According to DFT-r2SCAN, C₃Hf₄N in R3̄m, no. 166 has a density of 12.89 g/cc, a decomposition energy ΔE_d (compound minus competing phases) of 8 meV/atom, an atomization energy per atom of 7.98 eV/atom and a D(E_F) of 0.14 per eV per atom.

According to DFT-r2SCAN, Fe₃Pt₇ in C2/m, no. 12 has an E_form of -0.3 eV/atom.

According to the study of a defect (r2SCAN, against HSE06's band edges), interstitial Co in Bi3ScO6 in R-3 has a defect formation energy E_f (E_F at midgap, most favorable chemical potentials) of 1.47 eV and an interstitial E_f at E_F = E_g/2 (elemental chemical potential) of 1.14 eV.

According to r2SCAN+rVV10, Ga3AlO6 in R-3 has a conduction-band density of states effective mass of 0.29 m_e, a hole density-of-states effective mass of 13.49 m_e, a minimum interband spacing to the next-higher band over near-edge electron states of 2.75 eV, a lightest principal electron mass of 0.29 m_e, an electron effective mass in the heaviest direction of 0.31 m_e and a splitting between the spin-up and spin-down conduction band minima of 0.00 eV.